Computed values

Task: estimate the HSE06 (relaxed in HSE06) result for an O vacancy holding one H in amorphous In-W oxide (In:W = 14:1) (mean over sites) (remark: a learned potential made the glass; not checked against measurements; only 4 of 12 sites gave a value).
Answer: energy of reaction per H for incorporation of H from H₂ gas into the vacancy, q = 0 before and +1 after filling, EF at CBM (negative = exothermic) -0.71 eV